Simulation summary

DFT-PBEsol predicts that PtPdSi4 (P4/mmm) (remark: without LO-TO splitting) has a highest Γ-point phonon frequency of 382 cm^-1.

DFT-PBEsol predicts that AuPtSc (I4mm, no. 107) (remark: without LO-TO splitting) has a highest Γ-point phonon frequency of 224 cm^-1.

r2SCAN+D3(BJ) gives Cd$_{2}$Cl$_{2}$S (P$\bar{3}$m1, no. 164) (remark: without LO-TO splitting) a highest Γ-point phonon frequency of 271 cm^-1.

DFT-PBEsol predicts that TiZn2Si (P4/mmm) (remark: without LO-TO splitting) has a highest Γ-point phonon frequency of 341 cm^-1.

DFT (r2SCAN) gives ordered HgS$_{0.4}$Te$_{0.6}$ (Imm2, no. 44) (remark: without LO-TO splitting) a highest Γ-point phonon frequency of 240 cm^-1.

optB88-vdW gives ordered GaTe$_{0.5}$Se$_{0.5}$ (P4mm, no. 99) (remark: without LO-TO splitting) a highest Γ-point phonon frequency of 189 cm^-1.

hybrid DFT (HSE06) gives Pb2CuAuO4 (P4/mmm) (remark: without LO-TO splitting) a highest Γ-point phonon frequency of 676 cm^-1.

DFT-PBEsol gives Ba2PdO4 (Cmmm) (remark: without LO-TO splitting) a highest Γ-point phonon frequency of 481 cm^-1.